DFT results

With HISS, we obtain for the complex formed by a substitutional Ge atom and a substitutional Te atom in Si (spin-polarized, total moment 1 μB at charge state +1 and 0 μB at charge state 0) (remark: depends on the cell's size) a total mass-weighted distortion ΔQ (+1/0) of 0.38 amu^½ Å and a largest atom displacement on changing charge state, +1/0 of 0.03 angstrom. Calculations on the complex formed by a F atom occupying a N lattice site and a Sc atom occupying a Ga lattice site in GaN (spin-polarized, total moment 0 μB at charge state +2 and 1 μB at charge state +1) with HISS (remark: one charge is never the lowest (negative U)) yield a total mass-weighted distortion ΔQ (+2/+1) of 3.96 amu^½ Å and a largest atom displacement on changing charge state, +2/+1 of 0.73 angstrom. With HISS, we obtain for a N atom occupying an O lattice site in HfO2 [Pca21, No. 29] (3-coordinate O site, mean O–Hf bond length 2.10 Å, spin-only moments 1 μB (charge +2) and 0 μB (charge +1), charge +1 in a higher-lying local minimum) a total mass-weighted distortion ΔQ (+2/+1) of 2.74 amu^½ Å and a largest atom displacement on changing charge state, +2/+1 of 0.20 angstrom. Calculations on a vanadium atom occupying an Al lattice site in alpha-Al2O3 (spin-polarized, total moment 0 μB at charge state +2 and 1 μB at charge state +1) with DD-r2SCAN yield a total mass-weighted distortion ΔQ (+2/+1) of 1.31 amu^½ Å and a largest atom displacement on changing charge state, +2/+1 of 0.13 angstrom. With HISS, we obtain for Ca on Ga's site next to a vacancy of O in β-Ga2O3 [C2/m] (on the Ga site with 4 O neighbours at a mean 1.84 Å and the O site with 3 Ga neighbours at a mean 1.91 Å, net spin 1 μB at charge +2 and 0 μB at charge +1, in a metastable form at charge +1) a total mass-weighted distortion ΔQ (+2/+1) of 3.01 amu^½ Å and a largest atom displacement on changing charge state, +2/+1 of 0.24 angstrom. With HISS, we obtain for antisite In on the P sublattice in InP (spin-polarized, total moment 2 μB at charge state +2 and 3 μB at charge state +1) (remark: the spin is unsure) a total mass-weighted distortion ΔQ (+2/+1) of 5.07 amu^½ Å and a largest atom displacement on changing charge state, +2/+1 of 0.33 angstrom. Calculations on an Y atom occupying a Ca lattice site in CaF2 [Fm-3m, No. 225] (spin-polarized, total moment 1 μB at charge state 0 and 0 μB at charge state -1, not the lowest-energy structure but a metastable one at charge state 0) with DD-r2SCAN (remark: one charge is never the lowest (negative U)) yield a total mass-weighted distortion ΔQ (0/-1) of 2.73 amu^½ Å and a largest atom displacement on changing charge state, 0/-1 of 0.37 angstrom. With HSE06, we obtain for the O interstitial at the SiO2/Si0.75Ge0.25(110) interface (Si0.75Ge0.25 strained to Si) (3.3 Å from interface 1 in a-SiO2, bonded to 2 Si for q = 0 and to 2 Si for q = -2) (remark: one site in one model; one charge is only metastable; its rebonding leaves an atom further out short of a bond; not converged with the cell's size; this method missed its lab check) a mass-weighted distortion ΔQ (-1/-2) of 2.7 amu^½ Å. Calculations on Cu on Ti's site in anatase TiO2 [I41/amd] (net spin 5 μB at charge +2 and 4 μB at charge +1) with DD-r2SCAN (remark: the same atoms are lower as another defect) yield a total mass-weighted distortion ΔQ (+2/+1) of 2.48 amu^½ Å and a largest atom displacement on changing charge state, +2/+1 of 0.20 angstrom. With DD-r2SCAN, we obtain for the complex formed by a Mg atom occupying a Si lattice site and a C self-interstitial in 4H-SiC (k-type Si site, M = 1 μB (q = +1), M = 0 μB (q = 0), metastable structure at q = +1) a total mass-weighted distortion ΔQ (+1/0) of 0.82 amu^½ Å and a largest atom displacement on changing charge state, +1/0 of 0.07 angstrom. With HSE06, we obtain for interstitial H near the amorphous SiO2/β-Ga2O3(-201) interface (5.2 Å into the β-Ga2O3 from interface 2, bonded to 1 O at charge +1, bonded to 2 Ga at charge -1) (remark: one site in one model; its depth differs with its charge; this method missed its lab check; includes rebonding) a mass-weighted distortion ΔQ (+1/-1) of 5.9 amu^½ Å. Calculations on a Mo vacancy (V_Mo) close to the interface between h-BN and the underlying monolayer MoS2 (in monolayer MoS2, 3.1 Å from interface 2, coordinated by 6 S) with HSE06+D3(BJ) (remark: one site in one model; includes a wider rearrangement of the stack; the carrier is trapped on other atoms nearby; not converged with the cell's size; a broken-symmetry spin state; this method missed its lab check) yield a mass-weighted distortion ΔQ (+1/0) of 1.1 amu^½ Å. With DD-r2SCAN, we obtain for a Hf atom occupying an Y lattice site in cubic Y2O3 [Ia-3, No. 206] (6-coordinate Y site, mean Y–O bond length 2.28 Å, spin-only moments 0 μB (charge +1) and 1 μB (charge 0), charge +1 in a higher-lying local minimum) a total mass-weighted distortion ΔQ (+1/0) of 2.85 amu^½ Å and a largest atom displacement on changing charge state, +1/0 of 0.14 angstrom. Calculations on the complex formed by a C atom occupying a Si lattice site and a C atom occupying a Si lattice site in beta-Si3N4 (spin-polarized, total moment 1 μB at charge state -1 and 0 μB at charge state -2, not the lowest-energy structure but a metastable one at charge state -1) with HISS (remark: one charge is never the lowest (negative U)) yield a total mass-weighted distortion ΔQ (-1/-2) of 1.00 amu^½ Å and a largest atom displacement on changing charge state, -1/-2 of 0.10 angstrom. Calculations on interstitial H at the interfaces of Si3N4 on both polar surfaces of Al0.25Ga0.75N (in a-Si3N4, 5.7 Å from the Si3N4/Al0.25Ga0.75N(000-1) interface (N face, interface 2), bound to 1 N for q = +1 and 1 Si for q = -1) with HSE06 (remark: one site in one model; a metastable level; its rebonding leaves an atom further out short of a bond; the defect moves or rebonds away from this site; the H stays a proton, with its electrons on the stack's own atoms; its depth differs with its charge; this method missed its lab check; includes rebonding) yield a mass-weighted distortion ΔQ (0/-1) of 11.9 amu^½ Å. With HISS, we obtain for a F atom occupying an O lattice site in hexagonal La2O3 [P-3m1, No. 164] (O site with La coordination number 6 and average bond distance 2.73 Å, supercell moment 0 μB for charge +1, 1 μB for charge 0) a total mass-weighted distortion ΔQ (+1/0) of 2.66 amu^½ Å and a largest atom displacement on changing charge state, +1/0 of 0.10 angstrom.